carbon diffusion along the Σ5 (210)[001] symmetric tilt grain boundary in fcc silver was studied in GGA-PBEsol (remark: the same calculation in r2SCAN missed its lab check), where its substitutional C energy relative to the most stable C site there equals 0.35 eV and its ΔE(C_i) relative to the most stable C state there equals 0.00 eV.

C diffusion along the Σ3 (110) twist grain boundary in bcc Mo was studied in r²SCAN (remark: this method missed its lab check), where its substitutional C energy relative to the most stable C site there equals 1.95 eV and its ΔE(C_i) relative to the most stable C state there equals 0.00 eV.

C diffusion along the Ir(111)/Al-terminated α-Al2O3(0001) coincidence interface (periodic interface cell with 3:1 surface cells, 30° between the lattices, Al2O3 strain -1.1% × -1.1%) was studied in GGA-PBEsol (remark: the same calculation in r2SCAN missed its lab check; an idealized interface; the cell's two interfaces act on each other across the thin layer), where its substitutional C energy relative to the most stable C site there equals 0.24 eV and its ΔE(C_i) relative to the most stable C state there equals 0.00 eV.